Simulation summary

Hg2 Mg1 S3 in Imm2, Cr dopant on a Mg site / hybrid DFT (HSE06) / transition level above valence band (+2/+1) 0.19 eV / transition level below conduction band (+2/+1) 1.35 eV / transition level above valence band (+1/0) 0.86 eV / transition level below conduction band (+1/0) 0.68 eV
CaMg5Se6 in C2/m, (11-1) surface, ending in Se over 2 Mg, from the bulk band edges / hybrid DFT (HSE06) / electron affinity 3.6 eV
As2 S1 Se2 in C2/m, Co dopant on an As site, Wyckoff 4i, x = 0.29, y = 0, z = 0.87, growth conditions giving the defect its lowest formation energy / r2SCAN+rVV10 with HSE06 band edges (remark: further charges may be stable) / formation energy with Fermi level in mid gap 0.30 eV
Fe1 Se4 Ta1 in P2/m / r2SCAN+rVV10 / exfoliation energy 22.3 meV/Å² / exfoliation energy 82 meV/atom / layer states at Fermi level 0.25 per eV per atom / layer band overlap 0.18 eV / layer work function 5.44 eV
Ba5 O2 P2 in Ima2, O-site vacancy, Wyck. 4a, frac. coords. 0 0 0.4 / DD-RSH-CAM / transition level above valence band (+2/+1) 0.71 eV / transition level below conduction band (+2/+1) 1.48 eV / transition level above valence band (+1/0) 1.72 eV / transition level below conduction band (+1/0) 0.47 eV / transition level above valence band (0/-1) 1.98 eV / transition level below conduction band (0/-1) 0.21 eV
Mo2 O11 Ta2 in R3̄m, (0001) facet, O termination above Mo / r2SCAN+rVV10 / outer atoms move out from slab middle (O) -0.02 Å
O7 Ti2 Tm2 in Fd3̄m, O-site vacancy, 48f site, fractional coordinates 0.42, 0.12, 0.12 / hybrid DFT (HSE06) (remark: further charges may be stable; 4f levels left out) / transition level above valence band (+2/0) 3.70 eV / transition level below conduction band (+2/0) 0.71 eV
wurtzite GaN, complex formed by a C dopant on a Ga site and a C dopant on a Ga site / hybrid DFT (HSE06) / transition level above valence band (+3/+2) 0.21 eV / transition level below conduction band (+3/+2) 2.98 eV / transition level above valence band (+2/+1) 2.50 eV / transition level below conduction band (+2/+1) 0.70 eV / transition level above valence band (+1/0) 2.62 eV / transition level below conduction band (+1/0) 0.58 eV